gallium antimonide, barium substitutional on gallium (BaGa)
functional: G₀W₀@r2SCAN + r2SCAN+rVV10 relaxation energies
remark: an unsure finite-size correction; not converged with the cell's size; spin-orbit coupling matters here, and is left out; a charge may not be stable; not checked against measurements
(+1/0) donor level above the valence band: 0.27 eV
(0/-1) acceptor level above the valence band: 0.33 eV

Sn at the Σ3 STGB (boundary plane (111), tilt axis [11̄0]) in bcc W, substituted for W, areal solute concentration 5.75 atoms/nm²
functional: PBEsol with spin–orbit coupling + Landauer transport
remark: the same calculation in r2SCAN missed its lab check on pure metals' clean boundaries; may not be converged
impurity-induced excess boundary resistance (resistance × area): 0.82 fΩ m²
specific resistance: 2.26 fΩ m²
1 − T̄ (T̄ = mean electron transmission probability): 64.2 %
Landauer conductance divided by cross-sectional area: 0.2840 ×10¹⁵ S/m²

Pt3 cluster adsorbed on monolayer MoSe₂, minimum-energy configuration found, non-reacted with the surface
functional: rev-vdW-DF2
remark: the same calculation in r2SCAN+rVV10 missed its lab check; the program warned about an electronic state
mean adsorption energy per atom relative to free atoms (positive = exothermic): 3.52 eV

quartz-type germanium dioxide, fluorine–fluorine defect pair (FO–FO), charge -1, spin 1/2, about C1 symmetry, nucleus: O with 2 Ge at 1.72 to 1.82 Å, 4.06 Å from the atom with the most spin
functional: r2SCAN on HSE06 geometries
remark: this charge is never the stable one; in a test radical the isotropic part was over 25% off the all-electron value
¹⁷O isotropic hyperfine coupling constant: -49.8 MHz
¹⁷O dipolar hyperfine coupling T (A∥ = a_iso + 2T): -12.1 MHz

cleavage of the Si–Si bond in the Si cluster model SiF₃-SiH₂F by aqueous F⁻, 3 additional explicit H₂O, etchant at 1 mol L⁻¹, alternative pathway (associative) rather than the lowest found
functional: LC-ωPBE-D3(BJ)/SMD//B3LYP-D4
remark: this method missed its lab check; rough, as a constrained structure stands in for a saddle
free energy of activation ΔG_act (25 °C, max. rise from reactants or any prior minimum): 96.3 kJ/mol

clean TiN(100), Ta atom (bonded to 5 F, and to N of the surface) of intact adsorbed TaF5, adsorbed at an areal density of 0.86/nm²
functional: PBEsol ΔSCF on r2SCAN+rVV10 geometries
remark: its lab check passed, but had no case like this; its calibration, in a metal, may not carry over; less sure for a transition metal in a compound
BE(Ta 4f7/2) relative to the Fermi edge with single-line experimental calibration: 25.37 eV

bare RuAl(110), ordered monolayer of the phosphonic acid C10H6F17O3P (R-PO(OH)2 → RPO3H* + ½ H2, R = 1H,1H,2H,2H-perfluorodecyl), 2.28 molecules per nm², 2 per cell
functional: rev-vdW-DF2
remark: not checked against measurements; r2SCAN+rVV10's magnetism here may be an artefact
SAM formation energy per molecule vs the unfunctionalized surface and gas-phase precursor (negative if exothermic): -2.37 eV
grafting energy per unit area from the vapour onto the ungrafted surface (negative = favourable): -5.4 eV/nm²
work function of the unfunctionalized surface: 4.94 eV

the transition state of the gas-phase protolysis Ru(Me-amd)2(CO)2 + (CH3)3CNH2 → Ru((CH3)3CNH)(Me-amd)(CO)2 + HMe-amd, singlet path; HMe-amd: N,N'-dimethylacetamidine, Me-amd: N,N'-dimethylacetamidinate
functional: ωB97X-D3(BJ)
distance between the Ru and N atoms of the bond being broken: 2.13 Å
Mayer bond order (MBO) of the Ru–N bond being broken: 0.45
distance between the H and N atoms of the bond being broken: 1.41 Å
Mayer bond order (MBO) of the H–N bond being broken: 0.43
r(Ru–N) for the bond being formed: 2.12 Å
Mayer bond order of the developing ruthenium–nitrogen bond: 0.55